First-principles data

- initially bare Cu(111), then modified (added H: 6.1 per nm²), recoil ejection of CuH from the surface, kick along the outward normal to the group CuH as a whole with ligands that it shared with its neighbours, which has 9 Cu-Cu, 1 Cu-H and 2 H-Cu bonds to the surface and whose Cu lies 0.94 Å below the highest atom, 0.66 nm² cell at 0 K: r2SCAN average QTAIM charge of the Cu atoms directly bonded to it before the impulse 0.05 e, average QTAIM charge of the H atoms directly bonded to it before the impulse -0.27 e